Computed values

According to r2SCAN, a neutral interstitial O atom in rhombohedral Ba2CaAu [R3m] (28 atoms/cell) has a DOS within ~0.4 eV of EF of 0.995 states/eV per atom. According to GW (G0W0 from r²SCAN), a Cr atom occupying a Mo lattice site (site 3 of 4) in orthorhombic Mo2SSe3 [Pmm2] (1-in-8 replacement) has a theoretical largest eigenvalue gap in the neighborhood of the Fermi level of 0.955 eV and a theoretical E_LUMO − E_HOMO of 0.955 eV. At the r²SCAN+SOC level, the (11-20) surface plane of rhombohedral Sc2PBi [R-3m] (9.5 Å thick) shows a DOS within ~0.2 eV of EF of 0.549 states/eV per atom. According to HSE06, tetragonal Fe5CoNi4 [P4/m] has a DOS within ~0.2 eV of EF of 0.265 states/eV per atom, a spin polarization around the Fermi energy of -20.08 % and a largest local magnetic moment (spin contribution) of 3.319 μB. At the r2SCAN level, a vanadium atom occupying a Ti lattice site in tetragonal TiNi2ZnAl4 [I4/mmm] (1-in-4 replacement) shows a DOS within ~0.4 eV of EF of 0.374 states/eV per atom. According to PBEsol, tetragonal SrNiPb3 [I4mm] has a V/N of 26.6 A^3/atom. According to r2SCAN, L12 TiCo3 (remark: doubtful) has a unit-cell edge length a of 3.587 Å, a density of 8.086 g/cm3, an average nearest-neighbor distance of 2.536 Å and a smallest interatomic separation of 2.536 Å. Experimentally, it has a = 3.613 Å (cubic). At the SevenNet-0 (machine-learned potential) level, Pt substituting for Ru in TaRuRh2 [P4/mmm] (1 in 8) shows a substitutional energy of -0.99 eV. At the HSE06 level, the (001) surface plane of orthorhombic Sr3In2P4 [Pnnm] (6.4 Å thick) shows a surface energy γ of 0.90 J/m2. At the HSE06 level, orthorhombic Zr2Ti2SiGe3Te4 [Fmm2] shows a theoretical band-gap energy of 0.00 eV. At the r2SCAN level, a neutral Ar interstitial in Sc2AsSe [P4/mmm] (32-atom cell) shows a DOS within ~0.4 eV of EF of 0.406 states/eV per atom. According to PBEsol, a neutral O vacancy (site 1 of 2) in tetragonal KNaWO2F4 [P4/nmm] (36-atom supercell, referenced to the pure elements) has a defect formation enthalpy ΔHf of 3.89 eV. According to r2SCAN, a S atom occupying an As lattice site in tetragonal Ba2Ca2As2O [I4/mmm] (1-in-10 replacement) has a substitutional energy of -0.78 eV. At the PBEsol+DMFT level, orthorhombic Ni5Ag3 [Fmmm] shows a largest long-lived d-shell local moment in the paramagnetic state of 0.426 μB, a maximum instantaneous local moment of a d shell of 1.020 μB and a quasiparticle mass enhancement factor m*/mb of 2.861. According to rev-vdW-DF2, the (001) surface plane of monoclinic BaPdIn [C2/m] (22.8 Å thick) has a work function φ of 2.45 eV. According to r²SCAN+rVV10, the (010) surface plane of monoclinic Pb2Sn2SeTe3 [C2/m] (8.9 Å thick) (remark: doubtful: it includes the strain energy of another functional's geometry) has a surface energy γ of 0.37 J/m2.